{"compound": "anatase TiO2(101), bare", "system": "reaction ZrCl4 → ZrCl3* + Cl* (dissociative adsorption), slab area 1.16 nm² per cell", "method": "r2SCAN+rVV10", "TS bond length of the new Zr-O bond [Å]": 1.93, "TS bond length of the new Cl-Ti bond [Å]": 2.31, "TS bond length of the scissile Zr-Cl bond [Å]": 3.36}